First-principles data

TlIn₈Pb₂ in I4/mmm, tetragonal was studied in r²SCAN, where its states at Fermi level equals 0.46 per eV per atom. YSc₂Se₃ in P-3m1, trigonal was studied in r²SCAN, where its states at Fermi level equals 0.558 per eV per atom. TiMo₃N₄ in Fmm2, orthorhombic was studied in r²SCAN, where its states at Fermi level equals 0.38 per eV per atom.